Computed values

According to r²SCAN-L, HfTaNb (I4mm, tetragonal) (remark: doubtful: it includes the strain energy of another functional's geometry) has an E_form of 0.06 eV/atom. At the MS0 level, Zr substituting for In in In2Si2O7 (C2/m) (1 in 8) (remark: doubtful: it includes the strain energy of another functional's geometry) shows a ΔE_sub of -3.54 eV. According to r²SCAN, Ag3Zn3Al2(0 1 0) surface (C2/m, monoclinic) (d_slab = 9.1 Å) has an average nearest-neighbor distance ⟨dNN⟩ of 2.660 Å, a geometric slab thickness excluding atomic radii of 7.059 Å and a smallest interatomic separation of 2.595 Å. At the r²SCAN level, In substituting for Zn in SrZn2P2 (P-3m1) (1 in 12) shows a unit-cell edge length a of 4.128 Å, a c of 7.090 Å, an average distance from the dopant site to its 4 nearest neighbors of 2.582 Å and a volumetric strain based on volume per atom of 2.027 %.